Simulation summary

Calculations on atomic Co adsorbed on Al/Co-terminated CoAl(110) precovered with 4.4 AlCl per nm² (0.91 nm² cell) with rev-vdW-DF2 yield a Bader charge on the adsorbate (net) of -1.50 e, a Δφ on adsorption of -0.36 eV and a highest harmonic vibrational frequency of the adsorbate of 237 1/cm. With rev-vdW-DF2, we obtain for Ru(chd)(CO)3 adsorbed on Ru(10-15) precovered with 11.8 H per nm² (1.69 nm² cell, chd: 1,3-cyclohexadiene) (remark: an adsorbed state may be short-lived) a Bader charge on the adsorbate (net) of -1.12 e, a Δφ on adsorption of -0.69 eV and a highest harmonic vibrational frequency of the adsorbate of 3089 1/cm. With rev-vdW-DF2, we obtain for CHCO adsorbed on Rh(100) a Bader charge on the adsorbate (net) of -0.44 e, a work function change upon adsorption at one adsorbate per 1.16 nm² of 0.20 eV and a highest harmonic vibrational frequency of the adsorbate of 2943 1/cm. Calculations on CH3C(O)CHCCH2* on Si-terminated PtSi(011) (b < a < c) at a preadsorbed Si coverage of 15.8 nm⁻² (supercell area of 1.58 nm²) with rev-vdW-DF2 (remark: the surface itself rearranges; the search may have missed a lower arrangement of the layer) yield a Bader charge on the adsorbate (net) of -2.62 e, a Δφ on adsorption of -0.27 eV and a highest harmonic vibrational frequency of the adsorbate of 3059 1/cm. Calculations on surface-bound Al(CH2CHCH2)(CH3) on aluminum-terminated NiAl(100) with rev-vdW-DF2 (remark: some starts fell apart, so it may be short-lived) yield a Bader charge on the adsorbate (net) of -1.11 e, a work function change upon adsorption at one adsorbate per 1.0 nm² of 0.23 eV and a highest harmonic vibrational frequency of the adsorbate of 3004 1/cm. With rev-vdW-DF2, we obtain for SiH2CH3 adsorbed on Si-terminated MnP-type RhSi(011) (axes b < a < c) precovered with 8.8 Cl per nm² (1.58 nm² cell) a Bader charge on the adsorbate (net) of 0.40 e, a Δφ on adsorption of -0.24 eV and a highest harmonic vibrational frequency of the adsorbate of 3083 1/cm. Calculations on MoO2Cl2 adsorbed on bare Cu(110) (coverage 0.93 per nm², intact) with r2SCAN+rVV10 (remark: partly dissociated, with a bond stretched by over 18%; at best metastable, as a reacted form is lower in r2SCAN+rVV10) yield a Bader charge on the adsorbate (net, positive for electron loss) of -1.19 e and a ΔΦ of 0.53 eV. With rev-vdW-DF2, we obtain for an adsorbed H atom on Si-terminated tetragonal WSi2(112) in the presence of preadsorbed F (14.5 atoms nm⁻²) (supercell area of 1.24 nm²) (remark: the surface itself rearranges; the layer rearranges into a lower form than its reference; the layer has a lower arrangement that the search missed; may include a further rebuilding of the surface) a Bader charge on the adsorbate (net) of -0.53 e, a Δφ on adsorption of 0.01 eV and a highest harmonic vibrational frequency of the adsorbate of 1459 1/cm. Calculations on Ti(N(CH3)2)2Cl2 adsorbed on Al-terminated γ-TiAl(110) precovered with 3.7 CH3CH(CH2)CH3 per nm² (supercell area of 1.37 nm²) with rev-vdW-DF2 (remark: the surface itself rearranges; may include a further rebuilding of the surface) yield a Bader charge on the adsorbate (net) of 0.00 e, a Δφ on adsorption of -0.07 eV and a highest harmonic vibrational frequency of the adsorbate of 3035 1/cm. With r2SCAN+rVV10, we obtain for SiHCl3 adsorbed on 4H-SiC(0001) with monolayer H termination of the top Si atoms (intact molecule, surface coverage 1.02 nm^-2) a Bader charge on the adsorbate (net, positive for electron loss) of -0.01 e and an adsorption-induced change in vacuum level, ΔE_vac of -0.29 eV. With r2SCAN+rVV10, we obtain for Ru(EtCp)2 adsorbed on bare monoclinic HfO2(001) (intact molecule, surface coverage 0.95 nm^-2) (remark: partly dissociated, with a bond stretched by over 18%; the surface is metastable, as it has a lower form; a bond of the surface opens) a Bader charge on the adsorbate (net, positive for electron loss) of 0.16 e and an adsorption-induced change in vacuum level, ΔE_vac of -1.10 eV. Calculations on Ni(tmeda)Cl2 adsorbed on Ni/Si-terminated NiSi(111) precovered with 5.2 CH3 per nm² (1.54 nm² cell, tmeda: tetramethylethylenediamine) with rev-vdW-DF2 yield a Bader charge on the adsorbate (net) of -0.10 e, a Δφ on adsorption of -1.48 eV and a highest harmonic vibrational frequency of the adsorbate of 3087 1/cm.